Simulation summary

When GaAl$_{2}$N$_{3}$ [Imm2] (+2% biaxial strain in the (001) plane) is calculated with PET-MAD-S 1.6+D3(BJ) (machine-learned potential), the Tr(κ$_{L}$)/3 at 300 K is 100.9 W m⁻¹ K⁻¹ and the average lattice thermal conductivity of the isotopically pure crystal at 300 K is 105.8 W m⁻¹ K⁻¹.
We ran PBEsol on BaSrO2 [Pbcm] (2 + 2 superlattice) and found that its Tr(κ$_{L}$)/3 at 300 K is 3.346 W m⁻¹ K⁻¹ and its average lattice thermal conductivity of the isotopically pure crystal at 300 K is 3.352 W m⁻¹ K⁻¹.
We ran r²SCAN on InGaN2 [R-3m] and found that its Tr(κ$_{L}$)/3 at 300 K is 6.315 W m⁻¹ K⁻¹, its lattice thermal conductivity perpendicular to the c axis at 300 K is 5.808 W m⁻¹ K⁻¹, its lattice thermal conductivity in the c direction at 300 K is 7.328 W m⁻¹ K⁻¹ and its average lattice thermal conductivity of the isotopically pure crystal at 300 K is 6.328 W m⁻¹ K⁻¹.
We ran PET-OMat-S (machine-learned potential) on Ga$_{2}$SbAs [R3m] (4 + 4 superlattice) and found that its Tr(κ$_{L}$)/3 at 300 K is 12.11 W m⁻¹ K⁻¹, its lattice thermal conductivity perpendicular to the c axis at 300 K is 13.77 W m⁻¹ K⁻¹, its lattice thermal conductivity in the c direction at 300 K is 8.797 W m⁻¹ K⁻¹ and its average lattice thermal conductivity of the isotopically pure crystal at 300 K is 12.29 W m⁻¹ K⁻¹.